Simulation summary

Formula & Symmetry & System & Method & Result \\
\hline
Cd2InAl3O8 & Cm & Au substituting for Cd (site 2 of 2), 1 in 4 & DFT-HSE06 & computed largest eigenvalue gap in the neighborhood of the Fermi level 1.730 eV; computed energy separation between the highest filled and lowest empty states 1.730 eV; total spin moment ms of the cell 1 μ_B; largest single-site spin moment (m_max) 0.324 μ_B \\
cubic TaCo7 & Fm-3m & neutral vacancy on the Co sublattice (V(Co)) (next to 12 Co), supercell of 32 atoms & r2SCAN+rVV10 & electronic density of states near the Fermi level (within about 0.4 eV) 0.690 states/eV per atom; spin polarization near EF -74.35 %; largest single-site spin moment (m_max) 2.082 μ_B \\